Computed values

Si on Y's site next to Si on Y's site in cubic Y2O3 (Ia-3) (charge +1, spin 1/2, on the Y site with 6 O at a mean 2.28 Å and the Y site with 6 O at a mean 2.28 Å, about C1 symmetry, nucleus: O with 4 Y at 2.24 to 2.29 Å, 4.23 Å from the atom with the most spin) was studied in HSE06 hybrid DFT (remark: this charge is never the stable one), where its isotropic ¹⁷O hyperfine constant A_iso equals -15.7 MHz, its anisotropic part b of the ¹⁷O hyperfine interaction (A∥ = a_iso + 2b) equals -3.21 MHz, its e²qQ/h for ¹⁷O equals -1.06 MHz, its asymmetry parameter η equals 0.19, its ∫(ρ↑ − ρ↓) dV over the atom's Voronoi cell equals 0.061 electrons and its s-orbital spin population in the atom's PAW sphere equals 0.002 electrons.
Within LAK on r2SCAN geometries, an O atom (neighbours In at 1.99 Å (which has 4 O), In at 2.08 Å (6 O), In at 2.11 Å (4 O); 3.26 Å from the defect) at an O vacancy with one H 3.2 Å away (charge -1; as H on metal; the missing O was bonded to 4 In; the metals nearest to the vacant site are In at 1.8 Å, In at 1.8 Å, In at 2.4 Å, In at 3.8 Å and In at 3.8 Å) in a-InGaO (In:Ga = 3:1) (remark: such values missed their lab check; a learned potential made the glass; metals trap two of the electrons, and in HSE06 such forms are almost never as stable as charge +1) is found to have a C_Q (e²qQ/h) of ¹⁷O of 4.36 MHz and an electric field gradient asymmetry parameter of 0.36.
Within harmonic transition-state theory on RPBE//rev-vdW-DF2, the reaction SiHCl3* → SiHCl2* + Cl* on Si-terminated tetragonal MoSi2(112) precovered with 3.6 (Cp) per nm² (1.65 nm² cell) (remark: the barrier may be too high, as the path starts above the reactants' lowest state; the layer rearranges into a higher form than its reference, and a lower one may exist; the search may have missed a lower arrangement of the layer; DFT didn't follow the whole path) is found to have a base-10 logarithm of the reaction probability per incident gas molecule at 300 °C, if not blocked by the layer of -33.8.
Within rev-vdW-DF2//r2SCAN+rVV10, CO on GaAs(100)-(2×2) capped by As-S mixed dimers (coverage 0.78 per nm², intact) (remark: not checked against measurements; a bond of the surface opens) is found to have an adsorption energy E_ads (negative = exothermic) of -0.23 eV.
Within HSE06 hybrid DFT, Ga on Hf's site next to interstitial H in HfZrO4 (Pc) (polar orthorhombic phase, Hf and Zr in alternate (001) planes, charge +1, spin 1/2, about C1 symmetry, nucleus: Ga with 5 O at 1.92 to 2.01 Å and 1 H at 2.15 Å, part of the defect, 2.5 Å from the atom with the most spin) (remark: a lower, rearranged state exists; the isotropic part lacks core polarization) is found to have a gallium-69 hyperfine parameter along the principal axis of weakest coupling of -29.1 MHz, a middle principal value of A(⁶⁹Ga) by magnitude of -31.8 MHz and a largest-magnitude principal value of the ⁶⁹Ga hyperfine tensor of -32.1 MHz.
Within r2SCAN with HSE06 band edges, Ir_Y in rhombohedral yttrium oxyfluoride (R-3m) is found to have a ZPL energy for electron capture by the 0 charge state of 3.52 eV, a structural relaxation energy after a defect of charge 0 captures an electron of 1.19 eV, a mean phonon energy Eph for capture of an electron by the 0 charge state of 73 meV, a lower limit on the Huang–Rhys factor for electron capture by a center of charge 0 of 16.3, a classical nonradiative multiphonon (NMP) barrier for electron capture in charge state 0 of 1.14 eV and a PL band width W(300 K) for electron capture by the 0 state of 0.74 eV.
Within r2SCAN meta-GGA, the (001) surface of NiGe (Pnma) (MnP-type structure, axes b < a < c, 17.4 Å slab, cut between atomic planes 1.00 Å apart, with Ge outermost on both sides, reconstructed in a cell of 5.31 × 6.91 Å, for the Ge atom 0.10 Å below the outermost atom) is found to have a partial charge from Bader analysis of 0.12 e and a nearest Ge–Ni separation of 2.37 Å.
Within DD-r2SCAN, the Y_Al–O_i complex in sapphire (alumina) (in its lowest form at each charge) (remark: the supercell may bias an open shell's anisotropy; not checked against measurements) is found to have a strain derivative of the defect formation energy, dE_f/dε, for biaxial tension in the (001) plane, q = +2, EF at the VBM of -631 meV/%, a rate of change of the formation energy with uniaxial-stress tensile strain along [100], q = +2, Fermi energy at the valence band edge, lowest value over orientations of -291 meV/% and a strain coefficient of the formation energy (tension positive) for uniaxial loading along [100] with free lateral relaxation, most positive over orientations, charge +2, Fermi level at EV of -170 meV/%.
Within HSE06 on r2SCAN geometries, an In atom (with a share of the trapped electrons; neighbours O at 2.15, 2.22, 2.30, 2.41 and 2.50 Å; nearest metal Ga at 2.80 Å; 1.76 Å from the defect) at an O vacancy holding one H (charge -1; as H on metal; the missing O was bonded to 1 In, 1 Ga and 1 Zn; nearest metals Ga at 1.5 Å, In at 1.8 Å, Zn at 2.1 Å, In at 3.6 Å and In at 3.6 Å) in amorphous In-Ga-Zn oxide (In:Ga:Zn = 2:1:1) (remark: such values missed their lab check, which had only other elements; a learned potential made the glass; it may ionize in a larger cell; metals trap two of the electrons, and in HSE06 such forms are almost never as stable as charge +1) is found to have a ¹¹⁵In quadrupolar coupling constant C_Q of 219 MHz and an electric field gradient asymmetry parameter of 0.36.
Within r2SCAN+rVV10, the reaction Y-O + NH3 → Y-NH2 + H-O of one molecule with one Y-O bond in amorphous Y2Si2O7 (at one 2.37 Å bond picked as typical, with the attacked Y bonded to 7 O, and the leaving O to 1 Si and 2 Y at angles of 87° and 129° to the bond, with the molecule beside it, before it reacts) (remark: a learned potential made the glass; other bonds change too) is found to have a Bader charge on the attacked Y atom of 2.26 e, a Bader charge on the leaving O atom of -1.55 e, an atoms-in-molecules (AIM) net charge of the molecule's nitrogen of -1.56 e and a transferred-H Bader charge of 0.48 e.
gaseous BCl2(Me-amd) (name: dichloro(N,N'-dimethylacetamidinato)borane) was studied in binary-encounter-Bethe (BEB) theory on G0W0 levels//ωB97X-D3(BJ) (remark: not checked against measurements), where its electron-impact TICS at 10 eV equals 0.134 Å², its electron-impact TICS at 12 eV equals 1.07 Å², its electron-impact TICS at 15 eV equals 3.51 Å², its electron-impact TICS at 20 eV equals 8.79 Å², its electron-impact TICS at 30 eV equals 16.5 Å² and its electron-impact TICS at 50 eV equals 22.8 Å².
Within r2SCAN-D4/SMD//B3LYP-D4, the aqueous cleavage of the Si-O bond of Si(OH)2-O in the ring Si(OH)2O(SiH2O) (a cluster model of strained SiO2) by HF with H3PO4 (3 further explicit waters, etchant at 1 mol/L, its parts already together, associative path) (remark: this method missed its lab check) is found to have a Gibbs free energy barrier at 25 °C (largest rise from the reactants or any preceding minimum) of 13.6 kJ/mol and a log₁₀(k_TST/s⁻¹) per bond (25 °C, [preassociated etchant] = 1 M) of 10.4.
Within HSE06 on r2SCAN geometries, an O atom (bonded to 1 In and 2 Zn; 2.44 Å from the defect) at interstitial H (charge +1; as a hydroxyl; nearest metals In at 2.6 Å, In at 2.6 Å, Zn at 2.7 Å, Zn at 2.7 Å and In at 3.0 Å) in amorphous phase of In-Ga-Zn-O with 5:1:6 cation stoichiometry (remark: such values missed their lab check; a learned potential made the glass) is found to have a C_Q (e²qQ/h) of ¹⁷O of -2.66 MHz.
Within HSE06 on r2SCAN geometries, an O atom (bonded to 1 In, 1 Ga and 2 Zn; 2.80 Å from the defect) at interstitial H (charge -1; as a hydroxyl; nearest metals Zn at 2.3 Å, Zn at 2.4 Å, Ga at 2.7 Å, Zn at 2.9 Å and Ga at 3.0 Å) in amorphous phase of In-Ga-Zn-O with 2:1:3 cation stoichiometry (remark: such values missed their lab check; a learned potential made the glass; it may ionize in a larger cell; metals trap two of the electrons, and in HSE06 such forms are almost never as stable as charge +1; the sign means little, as η is near 1) is found to have a C_Q (e²qQ/h) of ¹⁷O of -3.38 MHz.
Within PBEsol ΔSCF on r2SCAN+rVV10 geometries, a surface Ta atom (bonded to H and 10 Ta, and to B of the adsorbate; 0.1 Å above the adsorbate-free surface's top heavy atom; one of 3 alike) beside the adsorbed product of the step BH3 → BH2* + H* on bare Ta(110) (coverage 0.81 per nm²) (remark: its lab check passed, but had no case like this; the product may have lower forms) is found to have a Ta 4f7/2 binding energy (referenced to the Fermi level, calibrated to one measured line) of 21.90 eV and a Ta 4f7/2 chemical shift referenced to the substrate's own Ta 4f7/2 line of 0.33 eV.
an As dangling bond (backed by one As, one Ga and one In) with S in place of the As near the interface of Al2O3 on As-terminated In0.5Ga0.5As(001) (1.3 Å into the In0.5Ga0.5As from interface 2, the lower As-terminated (001) face of In0.5Ga0.5As against Al2O3) was studied in HSE06 hybrid DFT (remark: one site in one model; not checked against measurements), where its passivation reaction energy (negative if exothermic) exchanging atoms with orthorhombic S8 and grey As (Fermi level at mid-gap of In0.5Ga0.5As) equals -0.74 eV.